First-principles data

CH3CH2I adsorbed on the Ir(111) surface with 3.1 preadsorbed acetylacetonate ligands per nm², 1.61 nm² cell, acac: acetylacetonate by optB88-vdW//rev-vdW-DF2 (remark: the same calculation in rev-vdW-DF2 missed its lab check on clean surfaces; the layer has a lower arrangement that the search missed; the search may have missed a lower arrangement of the layer) => E_ads (negative if bound) -0.51 eV
AlH3(N(CH3)3) adsorbed on Rh(111) precovered with 2.5 Me-amd per nm², 1.57 nm² cell, Me-amd: N,N'-dimethylacetamidinate by optB88-vdW//rev-vdW-DF2 (remark: the same calculation in rev-vdW-DF2 missed its lab check on clean surfaces; it may split as it lands) => E_ads (negative if bound) -3.13 eV